Computed values

Zr3Ta4C7 in C2/m / r²SCAN / lattice constant a: 5.585 Å / lattice constant b: 3.224 Å / lattice constant c: 18.55 Å
Sc2InS in R-3m, Cl substituting for S, 1 in 7 / r²SCAN / lattice constant a: 3.566 Å / lattice constant c: 22.73 Å / mean distance from the doped site to its 6 nearest neighbours: 2.623 Å / change in volume per atom: -0.114 %
ZrPtIn5 in P4/mmm, Al at the In position (11-fold site), 1 in 20 / r²SCAN / lattice constant a: 4.613 Å / lattice constant c: 7.231 Å / mean distance from the doped site to its 11 nearest neighbours: 3.036 Å / change in volume per atom: -0.982 %
Sr3Al2Si2 in Immm, Sn at the Si position, 5.56% Sn / r²SCAN / lattice constant a: 4.220 Å / lattice constant b: 4.863 Å / lattice constant c: 19.22 Å / mean distance from the doped site to its 2 nearest neighbours: 2.690 Å / change in volume per atom: 0.763 %
InAl4N5 in I-4, O at the N position (next to 3 Al and 1 In), 1 in 20 / r²SCAN / lattice constant a: 7.094 Å / lattice constant c: 4.514 Å / mean distance from the doped site to its 4 nearest neighbours: 2.018 Å / change in volume per atom: 0.635 %
Ga8Te3Se5, atomically thin sheet / r²SCAN / lattice constant a: 3.900 Å / lattice constant b: 13.46 Å / height between the outermost atoms: 4.953 Å
Sc7InN8 in P4/mmm, Y substituting for Sc (site 1 of 4), 3.57% Y / HSE / lattice constant a: 3.196 Å / lattice constant c: 18.12 Å / mean distance from the doped site to its 6 nearest neighbours: 2.335 Å / change in volume per atom: 0.912 %
In3GaPAs3 in Cm / r²SCAN / lattice constant a: 7.262 Å / lattice constant b: 4.198 Å / lattice constant c: 13.84 Å / density: 5.274 g/cm³ / mean distance to the nearest neighbour: 2.545 Å / mean distance from In to its 4 nearest neighbours: 2.598 Å
A15 Mo3Sn in Pm-3n, In substituting for Sn, 1 in 8 / r²SCAN / lattice constant a: 5.093 Å / mean distance from the doped site to its 12 nearest neighbours: 2.847 Å / change in volume per atom: -0.053 %
In5AlP4As2 in Pm / r²SCAN / lattice constant a: 5.898 Å / lattice constant b: 4.171 Å / lattice constant c: 12.50 Å
TiGeN2O in Cc, Si substituting for Ge, 1 in 6 / r²SCAN / lattice constant a: 9.740 Å / lattice constant b: 5.964 Å / lattice constant c: 5.211 Å / mean distance from the doped site to its 4 nearest neighbours: 1.711 Å / change in volume per atom: -1.565 %
Pb6Sn2S7Se in Pmmm / r²SCAN / lattice constant a: 4.216 Å / lattice constant b: 8.436 Å / lattice constant c: 11.92 Å